First-principles data

Al2Co9V [#123]
functional: DFT (r2SCAN)
formation energy per atom: -0.12 eV per atom

FrAs2 [#12]
functional: hybrid DFT (HSE06)
calculated lowest direct bandgap: 1.34 eV
bandgap calculated with spin–orbit coupling (SOC): 0.98 eV
calculated minimum vertical band gap in the presence of SOC: 1.33 eV

Mn3NiAl4 [Pmmm]
functional: DFT (r2SCAN)
3d-projected local density of states at the Fermi level per eV per manganese atom: 0.71
3d-projected local density of states at the Fermi level per eV per nickel atom: 0.48
3p-projected local density of states at the Fermi level per eV per aluminum atom: 0.18

Rh6Mg5La [#65]
functional: DFT (r2SCAN)
energy width ΔE of the hyperbolic window: 0.00 eV
mean imaginary part of the interband dielectric function from 800 to 2500 nm: 40

DyCe2Cs3S6 [#12]
functional: r²SCAN+rVV10
m*_h,b: 40 mₑ
hole eff. mass (a direction): 40 mₑ

YSeS [#71]
functional: DFT (r2SCAN)
magnitude of the S quadrupole coupling constant: 2.34 MHz
highest S NQR frequency: 1.22 MHz

Ca6PdZn5 [Cmmm]
functional: DFT (r2SCAN)
bare intraband plasma frequency ħω_p: 5.36 eV
minimum unscreened plasma energy over polarizations: 5.20 eV
first (lowest) plasmon energy: 9.80 eV
localised surface plasmon Q factor (−ε_1/ε_2) for 633 nm light: 1.0
solar absorptance of an opaque sample: 29 %
visible light transmission (VLT) through a 10 nm film: 52 %

GaBa3Ge3 [#44]
functional: DFT (r2SCAN)
mean imaginary part of the interband dielectric function from 800 to 2500 nm: 14